Computed values

Q: What does DD-RSH-CAM give for La2FeAlO6 [R-3] (remark: not the ground state)?
A: The theoretical largest gap near EF is 5.823 eV, the theoretical energy gap between occupied and unoccupied states is 5.823 eV and the largest single-site spin moment (m_max) is 4.368 μ_B.

Task: estimate the B3LYP result for GeNO2 [Pm].
Answer: theoretical largest gap near EF 5.138 eV and theoretical energy gap between occupied and unoccupied states 5.138 eV